Simulation summary

When the reaction C2H5O* → C2H4O + H* at a full inhibitor layer of ethanol (bound by EtOH + OH* → C2H5O* + H2O; 5.7 per nm²) on native cobalt oxide, modelled as wurtzite CoO(0001) with 5.7 bridging OH/nm² (1.40 nm² cell) is calculated with transition-state theory on r²SCAN+rVV10 (remark: this method missed its lab check on layers' densities and losses; an unconfirmed saddle; the saddle may be that of another motion; with estimated vibrations), the Arrhenius activation energy of the forward reaction (250 °C) is 1.30 eV, the log10 of the prefactor of the forward reaction in s⁻¹ (250 °C) is 13.5, the log10 of the rate constant of the forward reaction in s⁻¹ (250 °C) is 1.0 and the log10 of the reverse rate constant in s⁻¹ (250 °C) is 10.8.
When the reaction C2H5O* → C2H5* + O* at a full inhibitor layer of ethanol (bound by EtOH → C2H5O* + ½ H2; 6.7 per nm²) on clean (100)-oriented TiN surface (1.78 nm² cell) is calculated with transition-state theory on rev-vdW-DF2//r²SCAN+rVV10 (remark: r2SCAN+rVV10 missed its lab check on layers' densities and losses; with estimated vibrations), the Arrhenius activation energy of the forward reaction (250 °C) is 1.94 eV, the log10 of the rate constant of the forward reaction in s⁻¹ (250 °C) is -4.8 and the log10 of the forward rate per site in s⁻¹, ignoring the reverse reaction (250 °C) is -4.8.
We ran transition-state theory on HSE06-D3(BJ)//r²SCAN+rVV10 on the reaction C2H6ClOSi* + H* → C2H7ClOSi at a full inhibitor layer of dichlorodimethylsilane (bound by SiMe2Cl2 + H* → SiC2H6Cl* + HCl; 3.3 per nm²) on a-HfO₂ (6.7 OH/nm²) (1.19 nm² cell) (remark: r2SCAN+rVV10 missed its lab check on layers' densities and losses; one patch of a glass that a learned potential made; the saddle may be that of another motion) and found that its Arrhenius activation energy of the forward reaction (250 °C) is 0.78 eV, its log10 of the rate constant of the forward reaction in s⁻¹ (250 °C) is 6.4 and its log10 of the reverse rate constant in s⁻¹ (250 °C) is 11.3.
We ran transition-state theory on r²SCAN+rVV10 on the reaction 2 PC8H18O3* → P2C16H34O5* + H2O* at a full inhibitor layer of octylphosphonic acid (bound by OctPO3H2 → PC8H18O3* + ½ H2; 5.7 per nm²) on bare Ru(0001) (1.57 nm² cell) (remark: this method missed its lab check on layers' densities and losses; the reference surface relaxed to a lower form; with estimated vibrations) and found that its Arrhenius activation energy of the forward reaction (250 °C) is 2.00 eV, its log10 of the prefactor of the forward reaction in s⁻¹ (250 °C) is 13.7, its log10 of the rate constant of the forward reaction in s⁻¹ (250 °C) is -5.6 and its log10 of the forward rate per site in s⁻¹, ignoring the reverse reaction (250 °C) is -5.6.